First-principles data

rhombohedral Li8ZrO6 (space group R-3) was studied in SCAN, where its calculated VBM–CBM gap equals 5.56 eV.

cubic ordered Ba0.75Ca0.25 (space group Pm-3m) was studied in r²SCAN, where its relative total energy (P63/mmc phase taken as zero) equals 8.51 meV/atom.